AsP14S2 in No. 7 by HSE06 -> theoretical band gap 1.1 eV